SG4 predicts that a Co_Ga center (6-fold site) in a sheet of Ga2S3 (1 of 16 replaced) has an IP of 6.28 eV.
HSE06 hybrid DFT gives PbSnNb (Cc) a formation energy per atom of -0.04 eV per atom.
r2SCAN meta-GGA predicts that a (110) film of MgScZr2 (about 9 Å thick, with Cd for the outermost Mg) has a work function of 3.50 eV.
SevenNet-l3i5 (machine-learned potential) gives a Ca_Na center (next to 4 F and 2 H) in Na4HF3 (Pm-3m) (1 of 16 replaced) a substitution energy of -1.04 eV.
r2SCAN meta-GGA predicts that Al4B4P2Sb5As (P1) has a formation energy per atom of 0.15 eV per atom.
DFT (PBEsol) gives Al2In3P3Sb2 (Cm) an electron band mass of 0.07 m_0.
DFT (PBEsol) predicts that Al6Ni3Co2Ru (Pmm2) has an electronic density of states near the Fermi level (within about 0.4 eV) of 0.460 states/eV per atom and a spin polarization around the Fermi energy of 0.45 %.
optB88-vdW predicts that an Au_Ag^× center (next to 7 Ag, 2 Au and 2 Sn) in SnAg7Au3 (P3m1) (supercell size: 33 atoms, reference: pure elements) (remark: doubtful: it includes the strain energy of another functional's geometry) has a defect formation enthalpy ΔHf of -0.13 eV.
SevenNet-0 (machine-learned potential) gives Ni3Co3Mn (P63/m) a formation energy per atom of 0.00 eV per atom.
r2SCAN meta-GGA gives a Sr_Ti center in AlB2-type TiB2 (1 of 8 replaced) an electronic density of states near the Fermi level (within about 0.4 eV) of 0.179 states/eV per atom.
DFT (PBEsol) gives Sr4Ag4Te3SBr4 (I4mm) an electron band mass of 0.20 m_0.
DFT (PBEsol) predicts that a Mn_V center in MoVTi2C4 (R3m) (1 of 4 replaced) has a substitution energy of 1.57 eV.